1. Co5 Hg1 in Cmmm, orthorhombic: MACE-MPA-0 (machine-learned potential) compression modulus 167 GPa
2. HfMn3Li8 in P3m1: MACE-MPA-0 (machine-learned potential) (remark: not the ground state) compression modulus 41 GPa
3. MgCdBe2Se4 in P3m1: SevenNet-l3i5+D3(BJ) (machine-learned potential) compression modulus 58 GPa
4. Ge1 N8 Pb1 Si4 in I4̄, tetragonal: DFT (PBEsol) compression modulus 213 GPa
5. Al4 As5 In2 P1 in P3m1, trigonal: DFT (r2SCAN) compression modulus 71 GPa
6. Ag1 Al1 Cu1 Pt1 in Pmmm, orthorhombic: EAM (force field) (remark: doubtful: it relaxed to a cell whose proportions differ from the given one's by over 8%) compression modulus 142 GPa
7. Ge1 Ta2 in I4/mmm, tetragonal: hybrid DFT (HSE06) compression modulus 203 GPa
8. MgMnRhPt in F-43m: hybrid DFT (HSE06) compression modulus 146 GPa